Calculated properties

Compound	Symmetry	Functional	Remark	Heat of formation [eV atom⁻¹]	expt.
tetragonal Hf4CN3	P4/mmm	MS0	doubtful: it includes the strain energy of another functional's geometry	-1.6	-
tetragonal Au5Ba2Sb2As	P-4m2	r2SCAN meta-GGA	-	-0.6	-
hexagonal AgZr2Sc6	P-62m	BEEF-vdW	doubtful: it includes the strain energy of another functional's geometry	0.0	-
monoclinic TiSn2S4TeSe	Cm	rMS-RPBEl	doubtful: it includes the strain energy of another functional's geometry	-0.5	-
monoclinic In2Ag2GeO6	C2/m	WC	-	-1.2	-
monoclinic IrBaSO	P21/m	LAK	doubtful: it includes the strain energy of another functional's geometry	-1.5	-
Co5Pd	P-3m1	BEEF-vdW	-	0.1	-
Hf6Ta2Si2GeC	C2	MS-PBEl	-	-0.5	-
bixbyite indium(III) oxide	Ia-3	r2SCAN meta-GGA	-	-1.8	formation enthalpy -930.9 kJ/mol (298 K)
monoclinic titanium triselenide (TiSe3)	P21/m	r2SCAN+D3(BJ)	-	-1.0	-
La8P3NS3	R-3m	HSE06 hybrid DFT	doubtful: it includes the strain energy of another functional's geometry	-1.8	-
Ga3Al4N7	R-3m	PET-OMat-S (machine-learned potential)	-	-0.7	-
monoclinic ordered AgAl0.5Ga0.5Se2	Pc	HSE06 hybrid DFT	-	-0.7	-
tetragonal BiAg5Mg4	P4/mmm	HSE06 hybrid DFT	doubtful: it includes the strain energy of another functional's geometry	-0.2	-
KRhSeS	C2/m	rVV10	doubtful: it includes the strain energy of another functional's geometry	-0.8	-
trigonal BiSnSe	P3m1	PET-MAD-S 1.6 (machine-learned potential)	doubtful: it includes the strain energy of another functional's geometry	-0.2	-